Calculated properties

At the HSE06@PBE level, cubic antiperovskite Ca₃NP shows a calculated minimum vertical band gap of 1.931 eV. According to PBE0, InScO3 in P3m1 has a calculated electronic band gap of 4.36 eV. According to PBE, tetragonal NbRuCoAl in P4mm, no. 99 (+2% uniaxial strain along [001]) has a density of states within about 0.2 eV of the Fermi energy of 0.831 states/eV per atom, an average band velocity magnitude at EF of 2.626 10⁵ m/s, an E_strain of 4.544 meV per atom and an applied uniaxial stress (σ > 0 for tension) of 4.213 GPa. According to Stillinger-Weber (force field), Cd2ZnSeTe2 in P3m1 (+1.5% biaxial strain in the (0001) plane, other dimensions held) (remark: without LO-TO splitting) has a highest optical phonon frequency at Γ of 261 1/cm. At the PET-MAD-S 1.6 (machine-learned potential) level, W2MoO9 in Cmmm (+1% biaxial strain in the (010) plane) shows a V/N of 15.1 Å3/atom. At the PBE level, monoclinic CuZnO₂ in C2/m, no. 12 shows a density of states within about 0.2 eV of the Fermi energy of 0.587 states/eV per atom. According to LDA, cubic LiAgS in F-43m, no. 216 has a K0 of 69 GPa. At the GFN1-xTB (tight binding) level, tetragonal W₇Ru in P-4m2, no. 115 (remark: without LO-TO splitting) shows a highest optical phonon frequency at Γ of 377 1/cm.